Calculated properties

## FeLaMnSi2 (space group I-4m2), (100) face, slab thickness = 7.9 Å
HSE06 results
E_vac − E_F: 3.7 eV